First-principles data

Compound & Case & Functional & Remark & Result & measured \\
\hline
gas-phase dissociation ZnEt2(NMe3)⁺ → ZnEt(NMe3) + C2H5⁺ & - & ωB97M-V//ωB97X-D3(BJ) & not checked against measurements & 0 K dissociation energy 3.90 eV & - \\
β′-ZnAg & - & RPBE & - & a 3.228 angstrom & a = 3.16 Å (β', cP2) \\
HBr on fluorinated monoclinic HfO$_{2}$(001) with F_br at 7.6 nm⁻² & adsorbed without dissociation, 0.95/nm² & r²SCAN+rVV10 & one of several forms of this termination; the surface is metastable, as it has a lower form; at best metastable, as a reacted form is lower in r2SCAN+rVV10 & length of the shortest adsorbate-to-surface Br-Hf bond 3.04 angstrom; maximum change in Br–H bond length upon adsorption 0.012 angstrom & - \\
NbCl$_{2}$* + H* -> NbCl* + HCl* step on the Si-terminated NbSi$_{2}$(10$\bar{1}$2) slab & - & harmonic transition-state theory on optB88-vdW//rev-vdW-DF2 & the same calculation in rev-vdW-DF2 missed its lab check on barriers & log10 k$_{b}$ (s⁻¹ per site, unit coverages) at 300 °C 10.8 & - \\
Ca-doped SrHfO$_{3}$ perovskite (6 Ca replacing Sr per 8 f.u.) & single SQS realization, relaxed to zero stress then held at constant strain, P21/m symmetry, a ≤ b ≤ c in the pseudocubic frame, monodomain state at 0 K & r²SCAN+rVV10 with PBEsol's Born charges and ε∞ & not checked against measurements & dielectric constant along a between fields of ±1 MV/cm 32.6; induced polarization along the a axis at E = 1 MV/cm 2.80 μC/cm²; dielectric energy density under a field of 1 MV/cm applied along a 1.39 J/cm³ & - \\
the reaction cyclo[CCCHCHCHCH]* → CCHCHCHCHC* on Rh(111) & - & rev-vdW-DF2 & the barrier may be too low, as DFT didn't follow the whole path & r‡(C–C), breaking bond 1.95 angstrom; absolute value of the transition-state imaginary frequency, frozen slab 89 cm⁻¹; net Bader charge of the adsorbate at the transition state -0.42 e; zero-point vibrational energy correction to the forward reaction barrier -0.09 eV & - \\
gaseous SnClI & name: chloroiodotin & B2GP-PLYP-D3(BJ)//ωB97X-D3(BJ) & not checked against measurements; probably a little low, as the bonds to iodine come out too short & electron affinity at the fixed neutral geometry 1.45 eV; anion vertical detachment energy 1.78 eV & - \\
the gas-phase dissociation BH2Br → BHBr + H & - & PBE0-D3(BJ)//ωB97X-D3(BJ) & not checked against measurements & bond dissociation energy at 0 K 4.26 eV & - \\